Calculations on O vacancy decorated with 2 Cl atoms near the amorphous SiO2/amorphous InGaZnO4 interface (1.3 Å deep in a-InGaZnO4, measured from interface 1) with r2SCAN meta-GGA (remark: one site in one model; a lower structure may be missing; its depth differs with its charge; not checked against measurements) yield a total binding energy with respect to 2 isolated Cl atoms (positive = stable), Fermi level at the middle of the a-InGaZnO4 band gap of 2.55 eV and a total energy gain from adding 2 free Cl atoms, with the Fermi level at the bottom of the conduction band of amorphous InGaZnO4 of 4.06 eV.